DFT results

Compound & System & Theory & Remark & Computed mean energy of the majority-spin Mn d level in the gap (above the valence band edge) [eV] & Computed bottom of the majority-spin Mn d level in the gap (above the valence band edge) [eV] & Computed top of the majority-spin Mn d level in the gap (above the valence band edge) [eV] & Filling of the majority-spin Mn d level in the gap [%] & Share on Mn of the majority-spin Mn d level in the gap [%] \\
\hline
P-4m2 Si$_{3}$Ge with 7.5×10²⁰ Mn atoms/cm³ occupying 2.08% of the Si positions & ordered alloy, periodic neutral dopants, site beside 2 Si and 2 Ge, undoped r2SCAN lattice, site symmetry mm2, no SOC & LAK on r2SCAN geometries & not checked against measurements; another form is close in energy, and other methods may prefer it; its carriers are neither clearly free nor bound; the valence band edge is ill-defined & 0.39 & 0.10 & 0.49 & 23 & 27 \\
Mn-doped 3C-SiC (F-43m) with 3.12% of the C sites substituted (1.5×10²¹ cm⁻³) & neutral dopant superlattice, lattice fixed at the undoped r2SCAN value, C$_{s}$ site, without SOC & r²SCAN & not checked against measurements; another form is close in energy, and other methods may prefer it; the valence band edge is ill-defined & 0.41 & -0.60 & 1.04 & 100 & 63 \\